Calculated properties

Compound & Space group & Case & Functional & Remark & Result & lab value \\
\hline
Pb$_3$ZnSn$_2$Te$_6$ & Amm2, orthorhombic & - & r2SCAN & - & ΔE$_f$ -0.34 eV per atom & - \\
beryllium monoxide (BeO) & P6$_3$/m, hexagonal & at a pressure of 1.5 GPa & r2SCAN & without LO-TO splitting & top zone-centre optical mode 1067 cm^-1 & BeO (bromellite, P63mc) at ambient pressure: highest zone-centre phonon 1097 cm⁻¹ (Raman) \\